Computed values

We ran r2SCAN+rVV10 on cubic Ru3Ga2As5 in I-43m and found that its net spin moment is 0.00 μ_B/atom. When tetragonal Na2Ta7Nb2C9 in I4/mmm is calculated with DFT (r2SCAN), the net spin moment is 0.00 μ_B/atom. We ran SCAN on rhombohedral Al3VO6 in R3 (remark: the magnetic order is undecided) and found that its net spin moment is 0.20 μ_B/atom. When rhombohedral Bi2Se2S in R-3m is calculated with r2SCAN+D4, the net spin moment is 0.00 μ_B/atom. We ran DFT (r2SCAN) on monoclinic Mg3NiGa3 in C2/m and found that its net spin moment is 0.00 μ_B/atom. When hexagonal Ti4C3F in P6_3/mmc is calculated with DFT (r2SCAN), the net spin moment is 0.00 μ_B/atom. When cubic CsBaHO in F-43m is calculated with DFT (r2SCAN), the net spin moment is 0.00 μ_B/atom. We ran hybrid DFT (HSE06) on Sr7BeMn16F48 in Cm (remark: the magnetic order is undecided) and found that its net spin moment is 0.00 μ_B/atom. When orthorhombic Th3Co in Pnma is calculated with DFT (r2SCAN), the net spin moment is 0.00 μ_B/atom. When tetragonal KNi4P3 in P4/mmm is calculated with DFT (PBEsol), the net spin moment is 0.00 μ_B/atom. We ran hybrid DFT (HSE06) on PbMg4O5 in I4/m and found that its net spin moment is 0.00 μ_B/atom. When Na2USiO6 in P42/m is calculated with DFT (r2SCAN), the net spin moment is 0.00 μ_B/atom.